Calculated properties

According to LDA, a Cu_Au center in Y3Ru2Au (#123) (1 in 4) has a density of states within about 0.4 eV of the Fermi level of 0.540 states/eV per atom. According to PBEsol, Mg3Ru3Ga2B (#157) has a density of states within about 0.4 eV of the Fermi level of 0.542 states/eV per atom. At the r²SCAN+SOC level, a Pb_Si center (next to 4 C) in Sn2Si3C2Ge3 (#119) (1 in 15) shows a density of states within about 0.4 eV of the Fermi level of 0.145 states/eV per atom. At the OFR2 level, In4AlN3P2 (#160) shows a density of states within about 0.4 eV of the Fermi level of 0.085 states/eV per atom. At the rVV10 level, an Al_Si center in Ni7Si (#225) (1 in 4) shows a density of states within about 0.4 eV of the Fermi level of 1.290 states/eV per atom, a net spin moment of the cell of 10.8 μB and a largest spin moment on one atom of 0.573 μB. At the PBEsol level, Te substituting for Se in FeRhSe2 (P-4m2) (25% Te) shows a density of states within about 0.4 eV of the Fermi level of 0.692 states/eV per atom. At the r2SCAN level, a V_Ni⁰ center (site 1 of 3) in PdNi3N (#12) (30-atom cell) shows a density of states within about 0.4 eV of the Fermi level of 1.079 states/eV per atom. At the r2SCAN level, a Bi_In center in CsCl-type RhIn (1 in 16) shows a density of states within about 0.4 eV of the Fermi level of 0.566 states/eV per atom.